Calculated properties

r²SCAN run on B2 NiMn [Pm-3m, No. 221], +4.5% uniaxial strain along [001], other dimensions held finished: density of states within about 0.2 eV of the Fermi level = 0.436 states/eV per atom, mean Fermi velocity = 4.786 10⁵ m/s, spin polarisation near the Fermi level = -25.75 %, largest spin moment on one atom = 3.917 μB, energy relative to the unstrained cell = 14.63 meV/atom, uniaxial stress, positive in tension = 7.962 GPa
GGA-PBEsol run on Al₃Ni₂ [Cmmm, No. 65] finished: density of states within about 0.2 eV of the Fermi level = 0.388 states/eV per atom